Calculated properties

GaInLi<sub>2</sub>Se<sub>4</sub> (I-4, No. 82) by r2SCAN+rVV10 => mass density 4.37 g cm⁻³, energy above the lowest-energy combination of other phases 0 meV per atom, E<sub>coh</sub> per atom 3.49 eV/atom
Cu<sub>2</sub>PF (P-1, No. 2) by r2SCAN+rVV10 => mass density 5.54 g cm⁻³, energy above the lowest-energy combination of other phases 71 meV per atom, E<sub>coh</sub> per atom 4.02 eV/atom, DOS at E<sub>F</sub> 0.13 per eV per atom
MnGa2Si3 (Cm) by r2SCAN => mass density 5.00 g cm⁻³, energy above the lowest-energy combination of other phases 99 meV per atom, E<sub>coh</sub> per atom 3.84 eV/atom, DOS at E<sub>F</sub> 0.31 per eV per atom
Zn2AuSbO6 (Cc) by r2SCAN+rVV10 => mass density 7.82 g cm⁻³, energy above the lowest-energy combination of other phases 50 meV per atom, E<sub>coh</sub> per atom 3.97 eV/atom
AlNiGe<sub>2</sub> (P-3m1, No. 164) by r2SCAN => mass density 5.53 g cm⁻³, energy above the lowest-energy combination of other phases 23 meV per atom, E<sub>coh</sub> per atom 4.32 eV/atom, DOS at E<sub>F</sub> 0.23 per eV per atom
PtNiZnMgS<sub>4</sub> (Pmm2, No. 25) by r2SCAN+rVV10 => mass density 5.18 g cm⁻³, energy above the lowest-energy combination of other phases 199 meV per atom, E<sub>coh</sub> per atom 4.08 eV/atom
SnCr<sub>2</sub>BaS<sub>5</sub> (C2/m, No. 12) by r2SCAN => mass density 3.97 g cm⁻³, energy above the lowest-energy combination of other phases 105 meV per atom, E<sub>coh</sub> per atom 4.17 eV/atom
Sr2Mg3S5 (Cmcm) by r2SCAN => mass density 2.99 g cm⁻³, energy above the lowest-energy combination of other phases 87 meV per atom, E<sub>coh</sub> per atom 4.25 eV/atom
CaGe<sub>2</sub>Bi<sub>2</sub> (P-1, No. 2) by r2SCAN => mass density 7.12 g cm⁻³, energy above the lowest-energy combination of other phases 52 meV per atom, E<sub>coh</sub> per atom 3.21 eV/atom, DOS at E<sub>F</sub> 0.18 per eV per atom
Fe<sub>3</sub>SeS<sub>2</sub> (P-62m, No. 189) by r2SCAN => mass density 5.41 g cm⁻³, energy above the lowest-energy combination of other phases 81 meV per atom, E<sub>coh</sub> per atom 4.16 eV/atom
CdTe (R-3, No. 148) by r2SCAN+rVV10 => mass density 5.07 g cm⁻³, energy above the lowest-energy combination of other phases 110 meV per atom, E<sub>coh</sub> per atom 2.31 eV/atom; vs measured: CdTe (F-43m): density = 5.9 g/cm³ (298 K); CdTe (zincblende, F-43m): cohesive energy = 2.08 eV per atom
Rh<sub>2</sub>OS<sub>2</sub> (R3m, No. 160) by r2SCAN+rVV10 => mass density 6.02 g cm⁻³, energy above the lowest-energy combination of other phases 247 meV per atom, E<sub>coh</sub> per atom 4.65 eV/atom, DOS at E<sub>F</sub> 0.39 per eV per atom
WSb2Se5 (P-1) by r2SCAN+rVV10 => mass density 6.81 g cm⁻³, energy above the lowest-energy combination of other phases 40 meV per atom, E<sub>coh</sub> per atom 3.81 eV/atom
In<sub>2</sub>W<sub>3</sub>Ti<sub>5</sub> (P4/mmm, No. 123) by r2SCAN => mass density 9.76 g cm⁻³, energy above the lowest-energy combination of other phases 53 meV per atom, E<sub>coh</sub> per atom 5.35 eV/atom, DOS at E<sub>F</sub> 0.63 per eV per atom
TiCa<sub>3</sub>OS<sub>4</sub> (P4/mmm, No. 123) by r2SCAN => mass density 3.02 g cm⁻³, energy above the lowest-energy combination of other phases 240 meV per atom, E<sub>coh</sub> per atom 5.05 eV/atom
Sr2WO4S (P21/c) by r2SCAN => mass density 4.90 g cm⁻³, energy above the lowest-energy combination of other phases 102 meV per atom, E<sub>coh</sub> per atom 5.92 eV/atom
Hf<sub>7</sub>Si (P2<sub>1</sub>/m, No. 11) by r2SCAN => mass density 12.55 g cm⁻³, energy above the lowest-energy combination of other phases 78 meV per atom, E<sub>coh</sub> per atom 6.37 eV/atom, DOS at E<sub>F</sub> 0.59 per eV per atom
CBi (P2, No. 3) by r2SCAN+rVV10 => mass density 8.46 g cm⁻³, energy above the lowest-energy combination of other phases 19 meV per atom, E<sub>coh</sub> per atom 5.11 eV/atom, DOS at E<sub>F</sub> 0.07 per eV per atom
Cs<sub>2</sub>SbH (Cmcm, No. 63) by r2SCAN+rVV10 => mass density 4.24 g cm⁻³, E<sub>coh</sub> per atom 2.16 eV/atom
InZnTe (I4/mmm, No. 139) by r2SCAN+rVV10 => mass density 5.89 g cm⁻³, energy above the lowest-energy combination of other phases 260 meV per atom, E<sub>coh</sub> per atom 2.37 eV/atom, DOS at E<sub>F</sub> 0.38 per eV per atom
PdFeF<sub>6</sub> (C2/c, No. 15) by r2SCAN+U => mass density 4.54 g cm⁻³
CuO (P4<sub>2</sub>/m, No. 84) by r2SCAN => mass density 6.62 g cm⁻³, energy above the lowest-energy combination of other phases 52 meV per atom, E<sub>coh</sub> per atom 4.09 eV/atom; vs measured: CuO (C2/c): cohesive energy = 741 kJ/mol (heats of formation); CuO (monoclinic, C2/c): density = 6.4 g/cm³ (298 K)
Li2Mg2NiMnMo2O8 (C222) by r2SCAN+U => mass density 5.24 g cm⁻³
Sn<sub>2</sub>ZnSb<sub>2</sub> (R-3m, No. 166) by r2SCAN+rVV10 => mass density 5.67 g cm⁻³, energy above the lowest-energy combination of other phases 54 meV per atom, E<sub>coh</sub> per atom 2.85 eV/atom, DOS at E<sub>F</sub> 0.16 per eV per atom
V2MoO7 (P21/c) by r2SCAN+U+rVV10 => mass density 4.91 g cm⁻³, energy above the lowest-energy combination of other phases 19 meV per atom
NiSr<sub>3</sub>O<sub>5</sub> (Pnnm, No. 58) by r2SCAN+U => mass density 5.38 g cm⁻³, energy above the lowest-energy combination of other phases 25 meV per atom, DOS at E<sub>F</sub> 0.27 per eV per atom
BiPtAc (Pnma, No. 62) by r2SCAN => mass density 12.17 g cm⁻³, energy above the lowest-energy combination of other phases 7 meV per atom, E<sub>coh</sub> per atom 4.89 eV/atom, DOS at E<sub>F</sub> 0.12 per eV per atom
tephroite (Mn<sub>2</sub>SiO<sub>4</sub>) by r2SCAN+U => mass density 4.12 g cm⁻³; vs measured: density = 4.1 g/cm³ (tephroite, mineral specific gravity)
Ti6Mo2Fe11 (P-6m2) by r2SCAN => mass density 7.08 g cm⁻³, E<sub>coh</sub> per atom 4.93 eV/atom, DOS at E<sub>F</sub> 0.687 per eV per atom
TiSc<sub>2</sub>SrS<sub>6</sub> (P2<sub>1</sub>/c, No. 14) by r2SCAN => mass density 3.25 g cm⁻³, energy above the lowest-energy combination of other phases 96 meV per atom, E<sub>coh</sub> per atom 5.20 eV/atom
Ru<sub>5</sub>Mg (Cmcm, No. 63) by r2SCAN => mass density 10.09 g cm⁻³, energy above the lowest-energy combination of other phases 86 meV per atom, E<sub>coh</sub> per atom 5.48 eV/atom, DOS at E<sub>F</sub> 0.72 per eV per atom
PdSiS<sub>3</sub> (Pbam, No. 55) by rev-vdW-DF2 => mass density 3.63 g cm⁻³, energy above the lowest-energy combination of other phases 15 meV per atom